Simulation summary

Compound; Symmetry; System; Functional; Result
InCrF4; C2/c; -; r²SCAN+U; "In-projected mean phonon frequency 67 cm^-1; Cr-projected mean phonon frequency 333 cm^-1; F-projected mean phonon frequency 289 cm^-1"
ThPtGa; P-62m; -; r2SCAN meta-GGA; energy below which phonons contribute half of the electrical resistivity at 77 K 9.7 meV
SbS2; C2/m; electron carriers; HSE06 + spin-orbit coupling; "thermoelectric power at 600 K and a carrier density of 1e+18 cm⁻³ -596 μV/K; thermoelectric power at 600 K and a carrier density of 1e+19 cm⁻³ -398 μV/K; thermoelectric power at 600 K and a carrier density of 1e+20 cm⁻³ -201 μV/K; thermoelectric power at 600 K and a carrier density of 1e+21 cm⁻³ -60 μV/K"
BaCaAs2; P-6m2; -; HSE06 + spin-orbit coupling; "undoped electrical conductivity over relaxation time along the a axis at room temperature 0.00014 ×10¹⁸ per Ω m s; undoped electrical conductivity over relaxation time along the a axis at 600 K 0.026 ×10¹⁸ per Ω m s; undoped electrical conductivity over relaxation time along the a axis at 900 K 0.19 ×10¹⁸ per Ω m s; c-axis electrical conductivity per relaxation time σ/τ of the undoped material at room temperature 0.00062 ×10¹⁸ per Ω m s; c-axis electrical conductivity per relaxation time σ/τ of the undoped material at 600 K 0.12 ×10¹⁸ per Ω m s; c-axis electrical conductivity per relaxation time σ/τ of the undoped material at 900 K 0.96 ×10¹⁸ per Ω m s"